Simulation summary

Q: What does r2SCAN+D3(BJ)-ATM give for the point defect As_V in B2 RuV in No. 221 (1 in 16)?
A: The energy of substitution is -1.0 eV.

Task: estimate the PET-OMat-S (machine-learned potential) result for monoclinic BiCoNb3 in No. 11.
Answer: cell volume per atom 19 Å^3/atom

Task: estimate the HISS result for the (11-20) surface of SrLaPt2P2 in P-3m1 (6.2 Å film).
Answer: calculated bandgap energy 0.0 eV

Q: What does DFT (PBEsol) give for the point defect Hg_Na in hexagonal GaNaCs2F6 (1 in 4) (remark: doubtful: the moment doesn't fit the electron count, so bands are partly filled on this k-mesh)?
A: The calculated maximum bandgap in the neighbourhood of the Fermi energy is 2.919 eV and the calculated E_LUMO − E_HOMO is 0.000 eV.

Q: What does hybrid DFT (HSE06) give for monoclinic Ni2Zr3Sc2 in No. 12 (remark: doubtful: it includes the strain energy of another functional's geometry)?
A: The E_f is -0.3 eV atom⁻¹.

Q: What does DFT (PBEsol) give for Y3ZnGa2 in P4/mmm?
A: The cell volume per atom is 22 Å^3/atom.

Task: estimate the HSE12 result for Sb substituting for Se (site 7 of 7) in Cd4Zn4Se7Te in P3m1 (4.76% Sb).
Answer: calculated maximum bandgap in the neighbourhood of the Fermi energy 0.848 eV, calculated E_LUMO − E_HOMO 0.000 eV and maximum site-projected spin moment 0.170 μB

Task: estimate the DFT (PBEsol) result for cubic SnFeNbLi in No. 216.
Answer: elastic stiffness constant C44 83.64 GPa, Voigt-Reuss-Hill Poisson ratio ν_VRH 0.280, longitudinal wave velocity of the polycrystalline aggregate 5.722 km s⁻¹, speed of sound (shear waves, polycrystal) 3.162 km s⁻¹ and Debye temperature from elastic wave velocities 434.4 K

Task: estimate the optB88-vdW result for orthorhombic Pd2Nb in No. 71.
Answer: DOS within ~0.4 eV of E_F 0.639 states/eV per atom

Q: What does r2SCAN+SOC give for a neutral Ta vacancy (next to 4 Ir, 4 Rh and 4 Ta) in Ta3IrRh2 in P4/mmm (24-atom cell)?
A: The DOS within ~0.4 eV of E_F is 0.733 states/eV per atom.

Q: What does DFT (r2SCAN) give for monoclinic CoRaN3(010) surface in No. 12 (6.7 Å film)?
A: The mean nearest-neighbour distance is 1.706 Å, the slab thickness between the outermost nuclei is 4.441 Å and the minimum interatomic distance is 1.165 Å.

Q: What does PBE0 give for a neutral F vacancy in CsHgBiF6 in P312 (27-atom cell)?
A: The calculated E_LUMO − E_HOMO is 2.338 eV and the net μ_spin per cell is 1 μB.

Task: estimate the DFT (LDA) result for Cr2CuC in Pmmn (remark: doubtful: the average over energy may be far from the value at the Fermi level itself, and can even change the other way).
Answer: DOS within ~0.4 eV of E_F 0.912 states/eV per atom

Q: What does PET-OMat-S (machine-learned potential) give for tetragonal CuPdHf in No. 107?
A: The cell volume per atom is 16 Å^3/atom.

Task: estimate the r2SCANh result for a neutral N vacancy in In2Al2NP3 in P3m1 (32-atom cell) (remark: doubtful).
Answer: net μ_spin per cell 0.500 μB and maximum site-projected spin moment 0.067 μB

Q: What does DFT (PBEsol) give for rhombohedral Al3InP2As2(11-20) surface in No. 160 (4.0 Å film)?
A: The E_surf is 0.7 J m⁻².

Task: estimate the WC result for trigonal VTi3C2P2(11-20) surface in No. 156 (6.2 Å film).
Answer: DOS within ~0.2 eV of E_F 0.534 states/eV per atom

Task: estimate the DFT (r2SCAN) result for the point defect O_N (next to 3 Al and 3 In) in rhombohedral AlInSc2N4 in No. 160 (1 in 16).
Answer: calculated maximum bandgap in the neighbourhood of the Fermi energy 1.376 eV and calculated E_LUMO − E_HOMO 0.000 eV

Task: estimate the DFT (r2SCAN) result for the (010) surface of TiCoP in Pnma (3.5 Å film).
Answer: DOS within ~0.2 eV of E_F 0.999 states/eV per atom

Q: What does rVV10 give for the point defect V_Al[0] in monoclinic Al2B5N7 in No. 8 (70-atom cell) (remark: doubtful: the cell isn't fully relaxed)?
A: The net μ_spin per cell is 2.335 μB and the maximum site-projected spin moment is 0.434 μB.

Task: estimate the DFT (PBEsol) result for the point defect V_N[0] (site 1 of 4) in monoclinic GaSc4YN6 in No. 10 (24-atom cell, from the pure elements).
Answer: formation energy 2.6 eV

Task: estimate the DFT (PBEsol) result for the (10-11) surface of W7Ni6 in R-3m (12.2 Å film).
Answer: calculated bandgap energy 0.0 eV

Q: What does PBEsol+DMFT give for HgMoIr2 in P4/mmm?
A: The maximum dynamically screened moment of a d shell in the paramagnetic state is 0.098 μB, the maximum equal-time d-shell moment is 1.752 μB and the m*/m_band is 1.042.

Task: estimate the hybrid DFT (HSE06) result for triclinic Mg4SiGe3P2As6 in No. 1.
Answer: E_f -0.4 eV atom⁻¹

Task: estimate the WC result for the point defect Cd_In in tetragonal InZnAgTi in No. 99 (1 in 8) (remark: doubtful: it includes the strain energy of another functional's geometry).
Answer: energy of substitution -0.1 eV

Q: What does DFT (r2SCAN) give for Rb2LiCdF6 in Fm-3m?
A: The cell volume per atom is 15 Å^3/atom.

Task: estimate the MACE-MPA-0 (machine-learned potential) result for orthorhombic SnRuLi2O6 in No. 34.
Answer: cell volume per atom 11 Å^3/atom

Task: estimate the PBEsol+D3(BJ) result for orthorhombic K2RbI3 in No. 71.
Answer: calculated bandgap energy 3.6 eV

Task: estimate the AM05 result for Ru substituting for Sn in Cd2SnO4 in Pbam (1 in 4) (remark: doubtful).
Answer: calculated maximum bandgap in the neighbourhood of the Fermi energy 0.509 eV

Task: estimate the hybrid DFT (HSE06) result for Sb substituting for Se (site 4 of 4) in TiSnPt2Se8 in P-1 (1 in 16).
Answer: DOS within ~0.4 eV of E_F 0.180 states/eV per atom

Q: What does hybrid DFT (HSE06) give for tetragonal AlGa3P2As2 in No. 115?
A: The calculated maximum bandgap in the neighbourhood of the Fermi energy is 2.041 eV and the calculated E_LUMO − E_HOMO is 2.041 eV.

Q: What does DFT (r2SCAN) give for a neutral O vacancy (site 4 of 4) in Ba2SrTi3O9 in Cmm2 (30-atom cell)?
A: The mean outward relaxation of the nearest neighbours around the defect is 0.104 Å and the greatest distance moved by any host atom is 0.141 Å.